Calculated properties

With r2SCAN+rVV10, we obtain for LaGaSb2 in #191 a CIELAB lightness L* of 77, a CIELAB a* of -2, a CIE b* of 7 and a C* (CIELAB color) of 7.
With r2SCAN+rVV10, we obtain for Ni2BiS in #51 a CIELAB lightness L* of 73, a CIELAB a* of -3, a CIE b* of 6 and a C* (CIELAB color) of 7.
Calculations on PtPb3Bi in P42/mnm with r2SCAN+rVV10 yield a CIELAB lightness L* of 85, a CIELAB a* of -1, a CIE b* of 3 and a C* (CIELAB color) of 4.
Calculations on Mn2Fe in P-62m with r2SCAN yield a CIELAB lightness L* of 81, a CIELAB a* of -1, a CIE b* of 3 and a C* (CIELAB color) of 3.
Calculations on Ba2Pt3AgGa4 in #115 with r2SCAN yield a CIELAB lightness L* of 82, a CIELAB a* of -5, a CIE b* of 8 and a C* (CIELAB color) of 10.
Calculations on SrMg2Ag2 in #139 with r2SCAN yield a CIELAB lightness L* of 93, a CIELAB a* of -1, a CIE b* of 5 and a C* (CIELAB color) of 6.
With r2SCAN, we obtain for ScPdSn2 in #139 a CIELAB lightness L* of 84, a CIELAB a* of 3, a CIE b* of 4 and a C* (CIELAB color) of 5.
Calculations on EuYRh2B2N2 in #99 with r2SCAN yield a CIELAB lightness L* of 72, a CIELAB a* of -5, a CIE b* of 7 and a C* (CIELAB color) of 8.
Calculations on Nb2MnRu in #225 with r2SCAN yield a CIELAB lightness L* of 84, a CIELAB a* of 0.00, a CIE b* of 2 and a C* (CIELAB color) of 2.
Calculations on MgAu4Ga in Cmmm with r2SCAN yield a CIELAB lightness L* of 85, a CIELAB a* of 4, a CIE b* of 0.00 and a C* (CIELAB color) of 4.
Calculations on Sr3Zn2As4 in #12 with r2SCAN+rVV10 yield a CIELAB lightness L* of 66, a CIELAB a* of -1, a CIE b* of -5 and a C* (CIELAB color) of 6.
Calculations on AgHf2S4 in #227 with r2SCAN yield a CIELAB lightness L* of 57, a CIELAB a* of -2, a CIE b* of -14 and a C* (CIELAB color) of 14.
Calculations on Y3Cu11 in Immm with r2SCAN yield a CIELAB lightness L* of 80, a CIELAB a* of 2, a CIE b* of 1 and a C* (CIELAB color) of 3.
With r2SCAN, we obtain for Zr2IrGa3 in #8 a CIELAB lightness L* of 76, a CIELAB a* of 3, a CIE b* of 0.00 and a C* (CIELAB color) of 3.
Calculations on LaPd2B2C in I4/mmm with r2SCAN yield a CIELAB lightness L* of 69, a CIELAB a* of -3, a CIE b* of 0.00 and a C* (CIELAB color) of 3.
Calculations on Ni2IrZn4 in I4/mmm with r2SCAN yield a CIELAB lightness L* of 82, a CIELAB a* of -3, a CIE b* of 8 and a C* (CIELAB color) of 9.
Calculations on Sc2RhAl8 in P4/mmm with r2SCAN yield a CIELAB lightness L* of 80, a CIELAB a* of 0.00, a CIE b* of -2 and a C* (CIELAB color) of 2.
With r2SCAN, we obtain for BaSr2CaAg in #123 a CIELAB lightness L* of 79, a CIELAB a* of -8, a CIE b* of 6 and a C* (CIELAB color) of 10.
With r2SCAN, we obtain for Ti2BC in #63 a CIELAB lightness L* of 75, a CIELAB a* of -1, a CIE b* of 2 and a C* (CIELAB color) of 2.
Calculations on Pt2Cu3Zn in #11 with r2SCAN yield a CIELAB lightness L* of 82, a CIELAB a* of 2, a CIE b* of 6 and a C* (CIELAB color) of 6.
With r2SCAN, we obtain for BaLa2MgRu in #123 a CIELAB lightness L* of 78, a CIELAB a* of 0.00, a CIE b* of 6 and a C* (CIELAB color) of 6.
With r2SCAN, we obtain for ordered Ta0.5Nb0.5Ir in #123 a CIELAB lightness L* of 78, a CIELAB a* of -3, a CIE b* of -6 and a C* (CIELAB color) of 6.
With r2SCAN, we obtain for Y2NiIr2 in #15 a CIELAB lightness L* of 78, a CIELAB a* of -1, a CIE b* of 3 and a C* (CIELAB color) of 4.
With r2SCAN, we obtain for SrMg9Ag2 in #141 a CIELAB lightness L* of 90, a CIELAB a* of 1, a CIE b* of -1 and a C* (CIELAB color) of 1.